{"formula": "yttrium indium aluminum oxide (YIn17Al6O36)", "sg": "P1", "xc": "r2SCAN", "volume per atom [Å3/atom]": 11.9}